[r2SCAN+D3(BJ)-ATM] CdZrO3 (Pnma), on the lattice of CaZrO3: softest optical mode frequency at q = 0 (negative if unstable) = -33.58 cm^-1, mean high-frequency relative permittivity = 4.910, static refractive index n(0) averaged over directions = 2.216
[DFT (r2SCAN)] SnZn3O (Pm-3m): softest optical mode frequency at q = 0 (negative if unstable) = -130.4 cm^-1
[DFT (PBEsol)] AuNi (P4/nmm), at 4 GPa: softest optical mode frequency at q = 0 (negative if unstable) = 83.62 cm^-1
[PET-OMat-S (machine-learned potential)] MoZn3N4 (I-42m): softest optical mode frequency at q = 0 (negative if unstable) = 141.7 cm^-1
[HSE12] CdSe (cadmium selenide) (Fm-3m), +1% biaxial strain in the (001) plane: softest optical mode frequency at q = 0 (negative if unstable) = 64.00 cm^-1
[DFT (PBEsol)] Tl3TaSe4 (thallium tantalum selenide) (I-43m), on the lattice of Tl3TaS4: softest optical mode frequency at q = 0 (negative if unstable) = 22.63 cm^-1
[DFT (r2SCAN)] SnPb3O6 (R-3), at 1.5 GPa: softest optical mode frequency at q = 0 (negative if unstable) = 61.35 cm^-1
[DFT (PBEsol)] MoWO5 (Amm2): softest optical mode frequency at q = 0 (negative if unstable) = 89.07 cm^-1